Computed values

At the one-shot HSE06 on r2SCAN+rVV10 orbitals and geometries level, an unsupported (111) nanosheet comprising 5 cationic layers of orthorhombic Pbcn-ZrO$_2$ (indexed on a 5.0 × 5.6 × 5.2 Å cell, with 1 HF taken up on each face per 48 Å² cell) (remark: this method missed its lab check; the Pbcn crystal isn't quite a minimum; it may have no barrier to the lower form; sensitive to the arrangement of H; only metastable; the k-mesh can miss a band edge) shows an ionisation energy (from the bulk band edge, face with the higher vacuum level) of 8.61 eV and an ionisation energy (from the bulk band edge, face with the lower vacuum level) of 8.06 eV.

According to one-shot HSE06 on r2SCAN+rVV10 orbitals and geometries, a t-Hf$_{0.5}$Zr$_{0.5}$O$_2$ (112) slab in vacuum (P42/nmc, 8 cation layers) (indexed on a 3.6 × 3.6 × 5.2 Å cell, Hf and Zr in alternate planes, with 5 H2O taken up on each face per 37 Å² cell) (remark: not checked against measurements; it may have no barrier to the lower form; some molecules are loosely bound and turn easily; sensitive to the arrangement of H; only metastable; the k-mesh can miss a band edge) has an ionisation energy (face with the higher vacuum level) of 7.16 eV, an ionisation energy (face with the lower vacuum level) of 6.70 eV, an electron affinity (face with the higher vacuum level) of 1.40 eV and an electron affinity (face with the lower vacuum level) of 0.94 eV.

According to r2SCAN+rVV10, a vacuum-separated HfO$_2$ (001) slab containing 6 cation planes and constructed from the non-centrosymmetric orthorhombic structure (space group Pca2_1) (polar axis c, with 3 H2O taken up on each face per 26 Å² cell, faces named by its polarization as cut) (remark: not checked against measurements; the film left that phase as it relaxed, and what it became depends on the search; some molecules are loosely bound and turn easily; sensitive to the arrangement of H; the k-mesh can miss a band edge) has an ionisation energy (polarization's negative face) of 4.91 eV and an electron affinity (polarization's negative face) of 0.69 eV.